TM predicts that the neutral point defect V(S) in ordered Hf0.5Zr0.5S0.25Se1.75 (P3m1, trigonal) (48-atom cell, chemical potentials of the pure elements) (remark: doubtful: it includes the strain energy of another functional's geometry) has a formation energy E_f of 4.02 eV.
r2SCAN+rVV10 gives the neutral point defect Co(Sb) in InNiCoSb (Pmma, orthorhombic) (32-atom cell, chemical potentials of the pure elements) (remark: doubtful: it includes the strain energy of another functional's geometry) a formation energy E_f of 2.48 eV.
r2SCAN+D4+SOC predicts that the neutral point defect K(i) in Cu3KSe2 (C2/m, monoclinic) (36-atom cell, chemical potentials of the pure elements) (remark: doubtful: it includes the strain energy of another functional's geometry) has a formation energy E_f of 1.60 eV.
r²SCAN gives neutral vanadium on the Al site in AlV3C2 (P63/mmc, hexagonal) (48-atom cell, chemical potentials of the pure elements) a formation energy E_f of 1.14 eV.
r²SCAN gives a neutral In interstitial in In8P4As3Sb (P3m1) (48-atom cell, from the pure elements) a formation energy E_f of 2.26 eV.
GGA-PBEsol predicts that a neutral Ca vacancy (4-fold site) in Ca3Cu8Ga3 (P-1) (28-atom cell, from the pure elements) has a formation energy E_f of 2.87 eV.
GGA-PBEsol predicts that a neutral Sc vacancy (site 2 of 3) in Sc5Rh6Ga (Immm) (24-atom cell, from the pure elements) has a formation energy E_f of 3.57 eV.
r2SCAN+D3(BJ) gives the neutral point defect Kr(i) in InHg2AgS4 (I-42m, tetragonal) (32-atom cell, chemical potentials of the pure elements) (remark: doubtful: it includes the strain energy of another functional's geometry) a formation energy E_f of 2.57 eV.
DFT-LDA predicts that a neutral Se-on-S antisite (site 5 of 5) in Pb5SnS5Se (Pm) (24-atom cell, from the pure elements) (remark: doubtful: it includes the strain energy of another functional's geometry) has a formation energy E_f of 0.09 eV.
SOGGA gives the neutral point defect S(Te) (next to 2 Nb and 1 W) in a sheet of WNbS2Te2 (36-atom cell, chemical potentials of the pure elements) (remark: doubtful: it includes the strain energy of another functional's geometry) a formation energy E_f of -0.93 eV.
GGA-PBEsol gives the neutral point defect Vac(Co) (site 1 of 3) in Co7V (P-6m2, hexagonal) (24-atom host supercell, V-rich regime) (remark: doubtful) a formation energy E_f of 2.35 eV.
MACE-MPA-0 (machine-learned potential) gives a neutral Mg vacancy (12-fold site) in CaMg6Cu6 (P6/mmm) (39-atom cell, from the pure elements) a formation energy E_f of 0.26 eV.
GGA-PBEsol gives a neutral As interstitial in In4Ga2PAs5 (P1) (36-atom cell, from the pure elements) a formation energy E_f of 2.41 eV.
GGA-PBEsol gives a neutral Si vacancy (site 4 of 7) in Ge9Si7 (Pmm2) (32-atom cell, Ge-rich) a formation energy E_f of 2.54 eV.
HSE gives the neutral point defect V(Zn) (site 6 of 6) in Zn6MgTe7 (R3m, rhombohedral) (42-atom cell, chemical potentials of the pure elements) (remark: doubtful: it includes the strain energy of another functional's geometry) a formation energy E_f of 3.36 eV.
HSE gives the neutral point defect V(Cu) in CuSr2F6 (Cmce, orthorhombic) (36-atom cell, chemical potentials of the pure elements) (remark: doubtful: it includes the strain energy of another functional's geometry) a formation energy E_f of 6.21 eV.